Zr (P63/mmc) by r2SCAN -> mean Bader basin volume (Zr) 23.4 Å³
Sc3PdPt2 (P4/mmm) by r2SCAN -> states at the Fermi level 0.56 per eV per atom
B8 beryllium telluride by r2SCAN -> absorption of a small sphere in water (400 to 700 nm) 6.6 μm²/μm³, absorption of a small sphere in water (700 to 1350 nm) 0.34 μm²/μm³
CsRbHgF6 (P3m1) by r²SCAN shifted to the HSE06 gap -> refractive index at long wavelengths 1.78, electronic permittivity 3.17, refractive index at 589 nm 1.90, birefringence at long wavelengths 0.085, birefringence at 589 nm 0.136, onset of direct absorption at 1 per μm 2.59 eV